PBE run on trigonal barium strontium oxide (Ba2SrO3) (space group #164) finished: me* = 0.50 m₀
r2SCAN run on Rb2Au2I5Cl (space group Cm), -1% biaxial strain in the (100) plane (remark: doubtful: the result may have an error that comes from the set-up or the analysis) finished: me* = 0.21 m₀
GFN1-xTB (tight binding) run on fluorite-type CoSi2 (space group #225), +2.4% biaxial strain parallel to (001) finished: strain energy per atom = 8.103 meV per atom, mean in-plane stress (negative in compression) = 3.946 GPa
revPBE run on tetragonal SnCO4 (space group #82) finished: lowest q = 0 optical phonon frequency ν_opt (minus sign if imaginary) = 157.8 cm^-1